Computed values

Within HSE06+D3(BJ), monoclinic Sn2VS6 (space group C2/m) is found to have a ΔH_f of -0.72 eV per atom.